Calculated properties

Calculations on the Ge/Si0.5Ge0.5 heterojunction on a (110) Ge substrate with HSE06 + SOC yield an electron barrier from the first layer into the second of -0.137 eV, a hole barrier from the first layer into the second of 0.314 eV, a calculated first layer's gap of 0.716 eV and a calculated second layer's gap of 0.893 eV.

With DFT (r2SCAN), we obtain for orthorhombic Hf5Ti2CuAl (No. 65) a volume of 19.2 Å³/atom.

Calculations on KH(100) on top of Sr2TiO4(001) with r2SCAN+rVV10 yield a work of separation of 0.884 J/m², a shortest distance across of 2.59 Å and an interface dipole of -0.573 eV.

Calculations on In0.375Al0.625As/GaAs0.0625Sb0.9375 on InP(110) with HSE06 + SOC yield an electron barrier from the first layer into the second of 0.0401 eV, a hole barrier from the first layer into the second of -1.17 eV, a calculated first layer's gap of 1.56 eV and a calculated second layer's gap of 0.428 eV.

With r2SCAN+rVV10, we obtain for Fm-3m Rh(100) on P63mc GaN(11-20) a shortest distance across of 2.08 Å and an interface dipole of 0.290 eV.

Calculations on PdCoO2(0001) on top of LaRu2(110), lattice match 3 with r2SCAN+rVV10 yield a work of separation of 4.51 J/m², a shortest distance across of 1.96 Å and a contact potential of 4.24 eV.

Calculations on a film of NaI(100) on CaO2(001) with r2SCAN+rVV10 with HSE06 band edges yield a valence offset (film less substrate) of 0.299 eV and a conduction offset (film less substrate) of -0.342 eV.

With HSE06 + SOC, we obtain for In0.125Ga0.875As/In0.1875Al0.5Ga0.3125As on In0.125Ga0.875As(001) an electron barrier from the first layer into the second of 0.421 eV, a hole barrier from the first layer into the second of 0.267 eV, a calculated first layer's gap of 1.05 eV and a calculated second layer's gap of 1.74 eV.

With r2SCAN+rVV10, we obtain for W5Si3(100) on top of 4H SiC(10-10) a shortest distance across of 2.01 Å and an interface dipole of -0.564 eV.

With r2SCAN+rVV10, we obtain for P42/mnm GeO2(100) on P42/ncm AuBr(001) a work of separation of 0.186 J/m², a shortest distance across of 3.25 Å and an interface dipole of 0.576 eV.

Calculations on Pt(100) on top of ScSe(100) with r2SCAN+rVV10 yield a work of separation of 3.84 J/m², a shortest distance across of 2.76 Å and a contact potential of 2.80 eV.

Calculations on P63/mmc Ti2AlN(10-10) on F-43m BAs(110) with r2SCAN+rVV10 yield a shortest distance across of 2.17 Å and an interface dipole of -0.779 eV.

Calculations on hexagonal CdS(10-10) on top of Lu2SiO5(10-1) with r2SCAN+rVV10 yield a work of separation of 0.704 J/m², a shortest distance across of 2.20 Å and an interface dipole of 0.296 eV.

Calculations on a film of NaCl(100) on ZnP2(001) with r2SCAN+rVV10 with HSE06 band edges yield a valence offset (film less substrate) of -3.10 eV and a conduction offset (film less substrate) of 1.46 eV.

Calculations on orthorhombic Ta3WCN3 (No. 25) with DFT (r2SCAN) yield a magnetic moment of 0.00 μB/atom.

With r2SCAN+rVV10 with HSE06 band edges, we obtain for a FeAl3Si2(001) contact on Ba2PbO4(001) (remark: this method failed a lab check: a barrier's change between two metals on one substrate) an electron barrier of -0.159 eV and a hole barrier of 2.57 eV.

With r2SCAN+rVV10 with HSE06 band edges, we obtain for a film of CaF2(110) on PrOI(001) (remark: 4f levels left out) a valence offset (film less substrate) of -2.23 eV and a conduction offset (film less substrate) of 2.94 eV.

With r2SCAN+rVV10 with HSE06 band edges, we obtain for Fm-3m PbF2(111) on Fm-3m HfO2(111) a valence offset (film less substrate) of -0.534 eV and a conduction offset (film less substrate) of -0.538 eV.

With r2SCAN+rVV10 with HSE06 band edges, we obtain for Pnma CaTiO3(010) on P42/nmc ZrO2(100) a valence offset (film less substrate) of 0.475 eV and a conduction offset (film less substrate) of -1.29 eV.

With r2SCAN+rVV10, we obtain for cubic C(111) on top of Rb2CaH4(001) a shortest distance across of 1.10 Å.

With r2SCAN+rVV10 with HSE06 band edges, we obtain for a film of CaF2(110) on C-type Pr2O3(110) (remark: 4f levels left out) a valence offset (film less substrate) of -2.91 eV and a conduction offset (film less substrate) of 1.53 eV.

With r2SCAN+rVV10, we obtain for Fm-3m CaS(100) on Pnnm RuAs2(010), fit 2 a work of separation of 0.410 J/m², a shortest distance across of 2.42 Å and an interface dipole of -1.44 eV.

Calculations on PtO2/GaSe bilayer with HSE06 with r2SCAN's spin-orbit shift yield a calculated lower sheet's gap of 2.98 eV and a calculated upper sheet's gap of 3.43 eV.

With r2SCAN+rVV10, we obtain for RbF(100) on top of TaBO4(110) a work of separation of 0.566 J/m², a shortest distance across of 1.97 Å and an interface dipole of -3.08 eV.

With r2SCAN+rVV10, we obtain for LaRu2(110) on top of AlN(11-20) (remark: this method failed a lab check: work of separation) a work of separation of 2.38 J/m².

With r2SCAN+rVV10 with HSE06 band edges, we obtain for a TiB(210) contact on BAs(110), lattice match 2 (remark: this method failed a lab check: a barrier's change between two metals on one substrate) an electron barrier of 1.13 eV and a hole barrier of 0.626 eV.

Calculations on the PbTiO3/NaTa0.5Sb0.5O3 heterojunction on a (001) NaTa0.5Sb0.5O3 substrate with a dielectric-dependent hybrid + SOC (remark: this method failed a lab check: barrier for electrons) yield an electron barrier from the first layer into the second of 1.19 eV.

Calculations on trigonal Ni9Ge2Si (No. 164) with DFT (r2SCAN) yield a shear modulus of 106 GPa and a Young's modulus of 275 GPa.

With r2SCAN+rVV10, we obtain for SrF2(110) on top of tetragonal BaTiO3(110) a work of separation of 0.907 J/m², a shortest distance across of 2.40 Å and an interface dipole of -1.43 eV.

With r2SCAN+rVV10 with HSE06 band edges, we obtain for an Ag(111) contact on AlSb(111)B, lattice match 2 (remark: this method failed a lab check: a barrier's change between two metals on one substrate) an electron barrier of 1.17 eV and a hole barrier of 0.384 eV.

With DFT (r2SCAN), we obtain for monoclinic TiTa3V3Cr5 (No. 6) a magnetic moment of 0.00 μB/atom.

With r2SCAN+rVV10 with HSE06 band edges, we obtain for a film of SrZnF4(101) on BeO(10-10) a valence offset (film less substrate) of -2.20 eV and a conduction offset (film less substrate) of -4.13 eV.